{"formula": "Y3RuSn3Ge2", "sg": "P-62m", "case": "+1.5% uniaxial strain along [1-100]", "xc": "DFT-LDA", "density of states within about 0.2 eV of the Fermi level [states/eV per atom]": 0.525}
{"formula": "Rb2UBr6", "sg": "Fm-3m, no. 225", "case": "+4.5% biaxial strain in the (001) plane, other dimensions held", "xc": "r2SCAN meta-GGA", "largest spin moment on one atom [μB]": 2.138, "energy relative to the unstrained cell [meV/atom]": 9.705, "mean in-plane stress, positive in tension [GPa]": 0.848}
{"formula": "GdAu2Mg", "sg": "Fm-3m", "xc": "DFT (PBEsol)", "volume [Å³ per atom]": 20.4}
{"formula": "Cu3TaS3Te", "sg": "R3m", "case": "+1% uniaxial strain along [1-100]", "xc": "HSE06 hybrid DFT", "theoretical smallest direct gap [eV]": 3.146, "hole mass (harmonic mean over directions) [m_e]": 0.613, "energy relative to the unstrained cell [meV/atom]": 0.234, "uniaxial stress, positive in tension [GPa]": 0.471}
{"formula": "BaTiAs2", "sg": "Cmcm, no. 63", "xc": "DFT (PBEsol)", "theoretical band gap [eV]": 0.00}
{"formula": "ScTiHf2Pd12", "sg": "I4/mmm", "case": "-0.5% uniaxial strain along [100]", "xc": "WC", "theoretical band gap [eV]": 0.00}
{"formula": "Mg3Zn3Se5Te", "sg": "P3m1, no. 156", "xc": "HSE06 hybrid DFT", "volume [Å³ per atom]": 25.7}
{"formula": "ZnAuAg3", "sg": "P1", "xc": "AM05", "remark": "doubtful: it includes the strain energy of another functional's geometry", "energy relative to the Cm order with 100% unlike pairs [meV/atom]": 15.23}
{"formula": "Cd3Zn2Se2Te3", "sg": "Imm2, no. 44", "xc": "PET-OMat-S (machine-learned potential)", "lowest optical phonon at the zone centre (negative if imaginary) [cm⁻¹]": 30.39}
{"formula": "C18H10Cl2O2Se2", "sg": "P21/c, no. 14", "xc": "r2SCAN+D4", "volume [Å³ per atom]": 11.5}
{"formula": "CrIr2Rh", "sg": "P4/mmm, no. 123", "xc": "DFT (PBEsol)", "density of states within about 0.2 eV of the Fermi level [states/eV per atom]": 0.754, "mean Fermi velocity [10⁵ m/s]": 5.309, "spin polarisation near the Fermi level [%]": 42.17, "largest spin moment on one atom [μB]": 1.612}
{"formula": "YSc2S3", "sg": "P-3m1", "xc": "DFT (PBEsol)", "density of states within about 0.2 eV of the Fermi level [states/eV per atom]": 0.476}
{"formula": "InTe2", "sg": "P-3m1, no. 164", "xc": "DFT-LDA", "volume [Å³ per atom]": 28.6}
{"formula": "Mn2Pt3Zn", "sg": "P-3m1, no. 164", "case": "on the lattice of Mn2Co3Zn", "xc": "PBEsol+DMFT", "largest lasting moment of a d shell in the paramagnet [μB]": 3.499, "largest instantaneous moment of a d shell [μB]": 3.657}
{"formula": "Ni4Pt4Cu", "sg": "I4/mmm, no. 139", "case": "-1.5% biaxial strain in the (110) plane", "xc": "MACE-MPA-0 (machine-learned potential)", "energy relative to the unstrained cell [meV/atom]": 4.315, "mean in-plane stress, positive in tension [GPa]": -3.578}
{"formula": "Hg3Zn3Se5Te", "sg": "P3m1, no. 156", "xc": "SevenNet-0 (machine-learned potential)", "bulk modulus [GPa]": 45}
{"formula": "Ag5SbO4S", "sg": "P4/nmm, no. 129", "xc": "SevenNet-l3i5 (machine-learned potential)", "volume [Å³ per atom]": 18.0}
{"formula": "V4AuAlSi2", "sg": "P-6m2, no. 187", "xc": "DFT (PBEsol)", "bulk modulus [GPa]": 138}
{"formula": "HfZr7C4As", "sg": "R3m, no. 160", "xc": "MACE-MPA-0 (machine-learned potential)", "volume [Å³ per atom]": 17.9}
{"formula": "Cs2YScO4", "sg": "P-3m1, no. 164", "xc": "SevenNet-l3i5 (machine-learned potential)", "lowest optical phonon at the zone centre (negative if imaginary) [cm⁻¹]": -97.26}
{"formula": "CoCd", "sg": "P6/mmm, no. 191", "case": "spins parallel", "xc": "DFT-LDA", "net magnetic moment [μB per atom]": 0.62}
{"formula": "Pb4Sn3Te7", "sg": "R3m, no. 160", "case": "-1.2% biaxial strain in the (0001) plane", "xc": "HSE06 hybrid DFT", "theoretical smallest direct gap [eV]": 0.686}
{"formula": "AgGa2S3Cl", "sg": "Cm, no. 8", "xc": "PET-MAD-S 1.6 (machine-learned potential)", "lowest optical phonon at the zone centre (negative if imaginary) [cm⁻¹]": 37.11}
{"formula": "W5Ge", "sg": "Cmmm, no. 65", "case": "on the lattice of V5Ge", "xc": "r2SCAN meta-GGA", "density of states within about 0.2 eV of the Fermi level [states/eV per atom]": 0.572}
{"formula": "C5H9NO6S", "sg": "P-1, no. 2", "case": "+3% uniaxial strain along [001], other dimensions held", "xc": "rVV10", "theoretical band gap [eV]": 3.02}
{"formula": "Fe3Pd3Mn2", "sg": "Pmmm", "case": "+0.8% biaxial strain in the (001) plane", "xc": "r2SCAN meta-GGA", "remark": "not the ground state", "lattice constant a [Å]": 3.537, "lattice constant b [Å]": 3.972, "lattice constant c [Å]": 8.079, "density [g/cm³]": 8.731, "mean distance to the nearest neighbour [Å]": 2.659, "shortest distance from Fe to its first shell of neighbours [Å]": 2.659}
{"formula": "LiBa2O6Br", "sg": "Fm-3m, no. 225", "xc": "MACE-MPA-0 (machine-learned potential)", "formation energy [eV per atom]": -1.54}
{"formula": "SrCuO2", "sg": "Cmcm", "xc": "r2SCAN meta-GGA", "volume [Å³ per atom]": 13.5}
{"formula": "Pd5AuAgIn5", "sg": "Cm, no. 8", "case": "+1% biaxial strain in the (100) plane, other dimensions held", "xc": "PET-OMAD-S (machine-learned potential)", "energy relative to the unstrained cell [meV/atom]": 2.863, "mean in-plane stress, positive in tension [GPa]": 2.236}
{"formula": "LuIrFeB2", "sg": "I-4m2, no. 119", "xc": "HISS", "theoretical band gap [eV]": 0.00}
{"formula": "GdCuO3", "sg": "R-3c, no. 167", "xc": "r2SCAN+SOC", "remark": "doubtful", "largest spin moment on one atom [μB]": 6.739, "largest orbital moment on one atom, in size [μB]": 0.049}
{"formula": "KRuF2Cl2", "sg": "P4/mmm, no. 123", "xc": "r2SCAN meta-GGA", "formation energy [eV per atom]": -1.69}